Zinc on the copper site (ZnCu) (site 2 of 4) in Ag₃Cu₄ [I4mm] (doped with 5% zinc) was studied in r²SCAN, where its density of states within about 0.4 eV of the Fermi level equals 0.272 states/eV per atom.